First-principles data

Compound  Symmetry  Case  Functional  Remark  Result  experiment
La4Ag2PbGa  R-3m  +2.4% uniaxial strain along [11-20]  GGA-PBEsol  -  near-Fermi-level density of states (DOS, window half-width ≈ 0.2 eV) 0.968 states/eV per atom; strain energy 1.645 meV atom⁻¹; uniaxial normal stress (compression negative) 0.819 GPa  -
GaAl5N5As  P1  +1.2% biaxial strain in the (001) plane  r2SCAN meta-GGA  -  direction-averaged hole mass mh (harmonic mean) 0.749 m_0; strain energy 3.232 meV atom⁻¹; mean in-plane stress σ∥ (positive = tensile) 3.509 GPa  -
ordered Ta0.5Nb0.5W3  Amm2  -  GGA-PBEsol  doubtful: it relaxed to a cell whose proportions differ from the given one's by over 8%  theoretical band gap Eg 0.00 eV  -
NiO  I4/mmm  -  r2SCAN meta-GGA  not the ground state  maximum local spin moment 1.694 μ_B  NiO (Fm-3m): ordered moment = 2 μB (for Ni, bulk)
Li2Au  Immm  -  PET-OMat-S (machine-learned potential)  -  polycrystalline shear modulus in the Voigt-Reuss-Hill approximation 17.10 GPa; E_VRH 45.47 GPa; VRH Poisson's ratio 0.330; polycrystalline longitudinal elastic wave velocity vl 2.979 km/s; transverse wave speed cT in a polycrystalline solid 1.502 km/s; Debye temperature derived from elastic moduli 201.6 K  -
α-krypton difluoride  -  at 2 GPa  rVV10  without LO-TO splitting  top zone-centre optical mode 471 1/cm  -
Pb2Au2Mg2Sr  R-3m  -  HSE06 hybrid DFT  -  near-Fermi-level density of states (DOS, window half-width ≈ 0.2 eV) 0.237 states/eV per atom  -
Mg2Ge (magnesium germanide)  P4/nmm  -  r2SCAN meta-GGA  -  density ρ 3.320 g/cc; average nearest-neighbor distance 2.694 Å; unit cell dimension a 4.191 Å; unit-cell edge length c 6.905 Å; shortest Mg nearest-neighbor distance 2.670 Å  Mg2Ge (cubic, Fm-3m): density = 3.09 g/cm³
Zr2B3  Cmcm  +1% uniaxial strain along [001]  HISS  -  V/N 11.5 Å³ per atom  -
InPt2Ti2Sb  I-42d  -  r2SCAN meta-GGA  -  ΔHf -0.90 eV/atom  -
IrCo3Ti4Sb4  P-43m  -  PET-OMat-S (machine-learned potential)  -  ΔHf -0.68 eV/atom  -
AlW6Nb  P4/mmm  +2.4% biaxial strain in the (001) plane  PBEsol+DMFT  -  largest long-lived d-shell local moment in the paramagnetic state 0.000 μ_B; largest instantaneous d-shell moment m_inst 1.694 μ_B; mass enhancement factor 1.007  -
InRh2Mn  P4/mmm  +2% biaxial strain in the (001) plane, other dimensions held  r2SCAN meta-GGA  -  average nearest-neighbor distance 2.726 Å; shortest In–neighbor distance in the first coordination shell 2.777 Å; maximum distance from In to its first-shell neighbors 3.193 Å  -
ordered W0.375Mo0.625  Imm2  -  GGA-PBEsol  -  near-Fermi-level density of states (DOS, window half-width ≈ 0.2 eV) 0.547 states/eV per atom; polycrystalline shear modulus in the Voigt-Reuss-Hill approximation 138.5 GPa; E_VRH 359.5 GPa; VRH Poisson's ratio 0.298; polycrystalline longitudinal elastic wave velocity vl 5.896 km/s; transverse wave speed cT in a polycrystalline solid 3.163 km/s  -
C10H10Cl6IN2P  C2/m  -  r2SCAN+D4  doubtful  direction-averaged hole mass mh (harmonic mean) 2.014 m_0  -
LaLuO3  P3m1  +1.6% biaxial strain in the (11-20) plane  HSE06@PBE  -  theoretical band gap Eg 5.85 eV  unstrained LaLuO3 (perovskite, Pnma): optical gap = 5.6 eV